Calculations on Ag migration by the vacancy mechanism in OsAl (space group Pm-3m) (on Os's site, paired with a vacancy of Os) with optB86b-vdW on r2SCAN geometries (remark: the same calculation in r2SCAN missed its lab check; an upper bound) yield an extrinsic diffusion activation energy (fixed vacancy concentration) of 2.71 eV.